Computed values

Within r2SCAN+rVV10, Ag3K2FrP2 in R-3m is found to have an enthalpy of formation of -0.4 eV per atom. MgMoNi6 in P4/mmm was studied in r2SCAN, where its enthalpy of formation equals -0.1 eV per atom. Within r2SCAN, Nb2ScC2 in C2/c is found to have an enthalpy of formation of -0.6 eV per atom. Within r2SCAN, Ca2Ir4ZnAs3 in P-4m2 is found to have an enthalpy of formation of -0.7 eV per atom. Within r2SCAN, Sn5RhLa3 in P-62m is found to have an enthalpy of formation of -0.8 eV per atom. Within r2SCAN, CuNi2Fe in R-3m is found to have an enthalpy of formation of 0.0 eV per atom. LiNpICl4 in C2/m was studied in r2SCAN+U, where its enthalpy of formation equals -1.9 eV per atom. AgCs4I2Cl in P2/m was studied in r2SCAN+rVV10, where its enthalpy of formation equals -1.4 eV per atom. Within r2SCAN+rVV10, InLuBa2S5 in Cmc21 is found to have an enthalpy of formation of -2.0 eV per atom. AgCu3Mn4O12 in Im-3 was studied in r2SCAN+U, where its enthalpy of formation equals -1.3 eV per atom. PtRh4Cr in Pmmm was studied in r2SCAN, where its enthalpy of formation equals -0.1 eV per atom. AlZn2Sr in Cmcm was studied in r2SCAN, where its enthalpy of formation equals -0.2 eV per atom. Within r2SCAN, Fe15Ti2Y2 in R-3m is found to have an enthalpy of formation of -0.1 eV per atom. C19H15BiO4S in P-1 was studied in r2SCAN+rVV10, where its enthalpy of formation equals -0.1 eV per atom. Hf3Cu4Sn2 in P-62m was studied in r2SCAN, where its enthalpy of formation equals -0.2 eV per atom. Within r2SCAN+rVV10, C4H5ON2I in P-1 is found to have an enthalpy of formation of -0.1 eV per atom. Experiment gives AlO3H3 (P21/c) a formation enthalpy of -618.2 kcal/mol for Al2O3(H2O)3 (298 K). Within r2SCAN+rVV10, gibbsite (AlO3H3) is found to have an enthalpy of formation of -1.9 eV per atom. Y2CBr2 in P-3m1 was studied in r2SCAN+rVV10, where its enthalpy of formation equals -1.6 eV per atom. ordered Cu3Ge0.5Si0.5 in P4/mmm was studied in r2SCAN, where its enthalpy of formation equals 0.0 eV per atom. Within r2SCAN, Zn2Y2Te in P-6m2 is found to have an enthalpy of formation of -0.9 eV per atom. Ag3Ca4F12 in Im-3 was studied in r2SCAN, where its enthalpy of formation equals -3.1 eV per atom. Within r2SCAN, Cu6La12O25 in C2 is found to have an enthalpy of formation of -2.8 eV per atom. AuRh2Hf in P4/mmm was studied in r2SCAN, where its enthalpy of formation equals -0.8 eV per atom. PdMnTe6 in R-3 was studied in r2SCAN+rVV10, where its enthalpy of formation equals -0.2 eV per atom.